Calculated properties

| Formula | Symmetry | Case | Functional | Remark | Result |
|---|---|---|---|---|---|
| α-cristobalite SiO2(101) with 4.9 single silanols per nm² | - | band of the rock of CH3 bonded to Si (mixed with the antisymmetric Si-C stretch of CH3 bonded to Si; the 2nd highest in wavenumber of 3 such; 2 modes per cell) at the reacting site before the step O-SiMe3* + HfCl4 → O-HfCl3* + SiMe3Cl (earlier: SiMe3(NMe2) binds at O-H and loses NMe2 as HNMe2), 1.6 nm² cell | r2SCAN+rVV10 | such values missed their lab check in r2SCAN+rVV10 | harmonic wavenumber (intensity-weighted mean) 763 cm-1; harmonic wavenumber with D in place of H 622 cm-1 |
| clean (0001) surface of ruthenium | - | band of the rock of CH3 bonded to Ru and Si (the 3rd highest in wavenumber of 3 such; 2 modes per cell) at the reacting site before the step SiMe3* → SiMe2* + Me* (earlier: SiMe3(NMe2) dissociates at its bond to NMe2), cell covering 1.0 square nanometres | r2SCAN+rVV10 | such values missed their lab check in r2SCAN+rVV10 | harmonic wavenumber (intensity-weighted mean) 697 cm-1; harmonic wavenumber with D in place of H 522 cm-1 |
| amorphous InGaZnO4 with 6.9 OH per nm² | - | band of the umbrella of SiH3 bonded to O (mixed with the antisymmetric deformation of SiH3 bonded to O; one mode per cell) at the reacting site before the step O-SiH3* + H2O → O-SiH2(OH)* + H2 (earlier: SiH3(NiPr2) binds at O-H and loses NiPr2 as HNiPr2), 1.2 nm² cell | r2SCAN+rVV10 | such values missed their lab check in r2SCAN+rVV10; one small patch, and a learned potential made the glass | harmonic wavenumber 978 cm-1; harmonic wavenumber with D in place of H 710 cm-1 |
| β-Si3N4(0001) surface terminated with 6.0 NH2 and 6.0 NH per nm² | - | band of the symmetric N-H stretch of weakly hydrogen-bonded NH2 bonded to Si (one mode per cell) at the reacting site before the step N-H* + SiCl4 → N-SiCl3* + HCl, cell covering 1.5 square nanometres | PBEsol | such values missed their lab check in r2SCAN+rVV10 | harmonic wavenumber 3367 cm-1 |
| 4H-carborundum | - | Mg_{Si}-V_{C} pair, 4H polytype, charge -1, Cs symmetry, local vibrational mode: the highest of 3, mostly of atoms other than the defect's Mg, in a phonon gap | RPBE at r2SCAN's lattice | its lab check passed, but had no case like this | harmonic wavenumber 694 cm-1 |
| hydroxylated (0001) surface of α-Al2O3 at a bridging OH coverage of 15.3 nm⁻² | - | band of the bend of OH bonded to two Al (the 2nd highest in wavenumber of 3 such; 5 modes per cell) at the reacting site after the step O-H* + (O)2MoF4* → (O)3MoF3* + HF (earlier: MoF6 binds at O-H and loses F as HF, then the grafted group loses F as HF to another O-H), cell covering 1.4 square nanometres | rev-vdW-DF2 | such values missed their lab check in r2SCAN+rVV10; the product may have lower forms | harmonic wavenumber (intensity-weighted mean) 892 cm-1 |
| clean (110) surface of molybdenum | - | band of the antisymmetric C-H stretch of CH3 bonded to O (2 modes per cell) at the reacting site before the step OMe* → O* + CH3* (earlier: OMe is adsorbed alone), cell covering 1.1 square nanometres | r2SCAN+rVV10 | such values missed their lab check in r2SCAN+rVV10 | harmonic wavenumber (intensity-weighted mean) 3096 cm-1; anharmonic wavenumber (Morse estimate) 2965 cm-1; harmonic wavenumber with D in place of H 2298 cm-1 |
| unpassivated Ge(100) reconstructed into asymmetric dimers with p(2×2) periodicity | - | band of the C-H stretch of CH3 bonded to N (the lower in wavenumber of 2 such; one mode per cell) at the reacting site after the step Hf(NEtMe)4 → Hf(NEtMe)3* + NEtMe*, cell covering 1.3 square nanometres | rev-vdW-DF2 | the product may have lower forms | harmonic wavenumber 2812 cm-1 |
| hydroxylated (-111)-oriented monoclinic HfO2 surface with 2.3 × 10¹⁴ terminal and 2.3 × 10¹⁴ bridging OH per cm² | - | band of the O-H stretch of hydrogen-bonded OH bonded to two Hf (2 modes per cell) at the reacting site before the step O-H* + Si(nPr)Cl3 → O-Si(nPr)Cl2* + HCl, cell covering 1.3 square nanometres | r2SCAN+rVV10 | such values missed their lab check in r2SCAN+rVV10 | harmonic wavenumber (intensity-weighted mean) 3110 cm-1; harmonic wavenumber with D in place of H 2269 cm-1 |
| Si(100)-(2×1)-H phase with all dimers doubly occupied as H–Si–Si–H | - | band of the C-C stretch of CH3 bonded to C (mixed with the N-C stretch of CH2 bonded to C and N; the 3rd highest in wavenumber of 3 such; 2 modes per cell) at the reacting site after the step Si-H* + Hf(NEtMe)4 → Si-Hf(NEtMe)3* + HNEtMe, cell covering 1.2 square nanometres | rev-vdW-DF2 | the product may have lower forms | harmonic wavenumber (intensity-weighted mean) 876 cm-1 |
| GaN (gallium mononitride) | - | Al_{Ga}-N_{i} pair, charge +1, Cs symmetry, local vibrational mode: the 2nd highest of 6, mainly a stretch of N-Al | PBEsol at r2SCAN's lattice | may lie within the host's longitudinal optical band | harmonic wavenumber 747 cm-1 |
| Ir(111), with a quarter layer of O in fcc hollows (2×2) | - | band of the O-H stretch of weakly hydrogen-bonded OH bonded to two Ir (one mode per cell) at the reacting site after the step RuCp2 → C10H9Ru* + H* (RuCp2 dissociates at a C-H bond of a ring), 1.0 nm² cell | rev-vdW-DF2 | such values missed their lab check in r2SCAN+rVV10; the product may have lower forms | harmonic wavenumber 3058 cm-1 |
| HfZrO4 | Pc | C on O's site next to Y on Hf's site, polar orthorhombic phase, Hf and Zr in alternate (001) planes, charge +1, at a 3-fold site of O, C1 symmetry, local vibrational mode: the only one | r2SCAN | its lab check passed, but had no case like this | harmonic wavenumber 943 cm-1; harmonic wavenumber (¹³C in place of ¹²C at the defect's C) 914 cm-1 |
| 2H-molybdenum(IV) sulfide | - | Se_{S}-H_{i} pair, 2H polytype, at the measured lattice, charge +1, C3v symmetry, local vibrational mode: the highest of 2, mainly a stretch of S-H | r2SCAN | - | harmonic wavenumber 2459 cm-1; harmonic wavenumber (D in place of the defect's H) 1766 cm-1; harmonic wavenumber (³⁴S in place of ³²S at an S 1.36 Å from the defect's H) 2457 cm-1 |
| InP (indium monophosphide) | - | O_{P}-Sn_{In} pair, charge 0, C3v symmetry, local vibrational mode: the highest of 2, 2-fold degenerate | PBEsol at r2SCAN's lattice | - | harmonic wavenumber (64-site cell, one k-point) 398 cm-1 |
| wurtzite ZnO | P63mc | S on O's site next to a vacancy of Zn, charge 0, Cs symmetry, further mode above the host's phonon bands: the highest of 3, largest on an O with 3 Zn as neighbours | r2SCAN | - | harmonic wavenumber 646 cm-1 |
| bixbyite In2O3 | Ia-3 | N on O's site next to Zn on In's site, charge +4, C1 symmetry, local vibrational mode: the 2nd highest of 4 found about its light atoms, mainly a stretch of O-N | r2SCAN | its lab check passed, but had no case like this; the defect has a further local mode, which wasn't calculated | harmonic wavenumber 1291 cm-1; harmonic wavenumber (¹⁵N in place of ¹⁴N at the defect's N) 1264 cm-1; harmonic wavenumber (¹⁸O in place of ¹⁶O at an O 1.25 Å from the defect's N) 1267 cm-1 |
| zircon (ZrSiO4) | - | Al_{Si}-H_{i} pair, charge 0, C1 symmetry, local vibrational mode: the 2nd highest of 4, a bend or wag of H across its bond to O | HSE06 at r2SCAN's lattice | may lie within the host's longitudinal optical band | harmonic wavenumber 1159 cm-1 |
| bare InAs(110) surface | - | band of the In-Cl stretch of Cl bonded to In (one mode per cell) at the reacting site after the step HfCl4 → HfCl3* + Cl*, cell covering 1.6 square nanometres | rev-vdW-DF2 | the product may have lower forms | harmonic wavenumber 298 cm-1 |